First-principles data

| crystal | symmetry | case | method | result |
|---|---|---|---|---|
| Ag2Cu3NiSn2 | Pm | -3% uniaxial strain along [010] | PET-OMat-S (machine-learned potential) | energy relative to the unstrained cell 3.459 meV/atom; uniaxial stress, positive in tension -2.244 GPa |
| LaY2GaO6 | P3m1 | - | PBEsol | density 6.133 g/cm³; mean distance to the nearest neighbour 2.209 Å; lattice constant a 3.641 Å; lattice constant c 11.38 Å; mean distance from the Ga site to its 4 nearest neighbours 2.084 Å |